DFT results

According to HSE06, Na2HfS3 [C2/m] has a computed minimum direct energy gap of 3.14 eV.